Computed values

Calculations on AgCu2AuSn2 (I4mm) (at 1.5 GPa) with PBEsol yield a DOS within ~0.2 eV of E_F of 0.309 states/eV per atom. With PBEsol, we obtain for TaV3O8 (Amm2) (+0.5% uniaxial strain along [010]) a DOS within ~0.4 eV of E_F of 0.403 states/eV per atom, a spin polarization around the Fermi energy of 79.42 %, a maximum spin magnetic moment on a single atom of 1.617 Bohr magnetons, a ΔE vs. the undeformed cell of 0.130 meV per atom and an axial stress under uniaxial loading (tensile positive) of 0.737 GPa. With optB88-vdW, we obtain for Cd3Zn2S3Se2 (Cm) (+2.25% uniaxial strain along [001], other dimensions held) a harmonic mean of the directional hole effective masses of 0.243 m0. With LDA, we obtain for rock-salt niobium monocarbide (-2.4% biaxial strain in the (001) plane) (remark: without LO-TO splitting) a highest optical phonon frequency at Γ of 632 1/cm. Experiment gives unstrained NbC (Fm-3m) a zone-centre TO phonon of 17 THz (zone-centre optical mode, TO and LO not distinguished). With PBE, we obtain for Nb2ZrMoO8 (Pmm2) a DOS within ~0.4 eV of E_F of 0.823 states/eV per atom. Calculations on SrAl2TiO6 (I-42m) with PBEsol yield a m_e* of 1.32 m0. Calculations on InScN2 (P3m1) (at 6 GPa) with HSE06 yield a calculated E_g (direct) of 2.550 eV. Calculations on Cu2InGaO4 (P-3m1) (+0.8% biaxial strain in the (10-10) plane) with PBE yield a ΔE vs. the undeformed cell of 1.350 meV per atom and an average in-plane stress (tensile positive) of 2.144 GPa. With LDA, we obtain for Pb3Si2C (I-4m2) a volume per atom of 25.0 Å³/atom. With PBEsol, we obtain for Pt5NiSi3 (Amm2) (-3% biaxial strain in the (001) plane, other dimensions held) a DOS within ~0.2 eV of E_F of 0.202 states/eV per atom, a ΔE vs. the undeformed cell of 41.24 meV per atom and an average in-plane stress (tensile positive) of -17.17 GPa. Calculations on Hf5S6Se4 (P3m1) (+1% biaxial strain in the (0001) plane) with PBE+D3(BJ) yield a volume per atom of 23.0 Å³/atom. With PET-MAD-S 1.6 (machine-learned potential), we obtain for SnGe5N8 (F-43m) (+1.6% uniaxial strain along [001]) a ΔE vs. the undeformed cell of 1.793 meV per atom and an axial stress under uniaxial loading (tensile positive) of 3.455 GPa. With PBE, we obtain for Mg3ZnO4 (R-3m) a modulus of rigidity (Hill average) of 95.23 GPa, an E_VRH of 237.2 GPa, an energy difference ΔE with respect to the P3m1 phase of -29.07 meV per atom, a ν_VRH of 0.245 and a longitudinal wave velocity of the polycrystalline aggregate of 8.091 km/s. Calculations on w-boron nitride (P6_3mc) with r²SCAN yield a D_calc of 3.495 g/cm3, a mean nearest-neighbour distance of 1.561 angstrom, a unit-cell edge length a of 2.544 angstrom, a cell parameter along the c axis of 4.208 angstrom and a mean B-site bond distance (CN = 4) of 1.565 angstrom. Measurements on it find a density of 3.48 g/cm³ (wurtzite, 300 K) and a = 2.55 Å (wurtzite, 300 K). With r²SCAN, we obtain for niobium phosphide (I4_1md) a volume per atom of 15.9 Å³/atom. Calculations on cesium hexafluoroarsenate (R-3) with PBEsol (remark: without LO-TO splitting) yield a highest optical phonon frequency at Γ of 660 1/cm.